Si on C's site near the interface of SiO2 on 4H-SiC(1-100), 0.2 Å into the amorphous SiO2 from interface 1, at a site bonded to 1 O + 3 Si by r²SCAN (remark: one site in one model; one charge is only metastable; a lower electronic state wasn't relaxed; includes a wider rearrangement of the stack; the same calculation in HSE06 missed its lab check) -> +2/+1 trap level above the valence band edge of 4H-SiC -0.32 eV